Computed values

| compound | symmetry | case | functional | nucleus-to-nucleus film thickness excluding hydrogen atoms [angstrom] | shortest distance between non-H atoms [angstrom] |
|---|---|---|---|---|---|
| wurtzite SiGe | P63mc | (10-10) surface, 3.4 Å film, hydrogen-capped | GGA-PBE | 1.070 | 2.395 |
| (10-10) 2H-carborundum surface | P63mc | 10.7 Å film, hydrogen-capped | GGA-PBEsol | 8.856 | 1.876 |
| (001) BC8 carbon surface | - | 8.9 Å film, hydrogen-capped | GGA-PBEsol | 7.415 | 1.451 |
| (111) diamond-cubic germanium surface | Fd-3m | 16.3 Å film, hydrogen-capped | LDA | 13.71 | 2.426 |
| (11-20) Ge3Si surface | P3m1 | 8.0 Å film, hydrogen-capped | GGA-PBE | 6.007 | 2.413 |
| (11-20) SnSi3 surface | P3m1 | 8.1 Å film, hydrogen-capped | GGA-PBE | 6.369 | 2.371 |
| SnGeSi | C2/m | (100) surface, 12.4 Å film, hydrogen-capped | GGA-PBEsol | 10.16 | 2.390 |
| diamond cubic Si | Fd-3m | (001) surface, 21.7 Å film, hydrogen-capped | GGA-PBEsol | 20.33 | 2.342 |
| alpha-Sn | Fd-3m | (001) surface, 8.2 Å film, hydrogen-capped | GGA-PBEsol | 6.415 | 2.806 |
| SnGe | Imm2 | (010) surface, 14.4 Å film, hydrogen-capped | GGA-PBE | 11.59 | 2.491 |
| (110) zinc-blende SiSn surface | - | 8.6 Å film, hydrogen-capped | GGA-PBE | 6.368 | 2.604 |
| (100) GeSi2 surface | I-4m2 | 5.9 Å film, hydrogen-capped | GGA-PBE | 3.907 | 2.359 |
| SnSiGe2 | Pmn21 | (100) surface, 10.3 Å film, hydrogen-capped | GGA-PBEsol | 8.372 | 2.385 |
| SnSi2Ge3 | I-4m2 | (100) surface, 4.0 Å film, hydrogen-capped | GGA-PBEsol | 2.129 | 2.376 |
| (010) SnGeSi4 surface | Cm | 8.0 Å film, hydrogen-capped | GGA-PBEsol | 6.174 | 2.341 |
| Si2GeSn | R3m | (11-20) surface, 6.1 Å film, hydrogen-capped | GGA-PBEsol | 4.288 | 2.359 |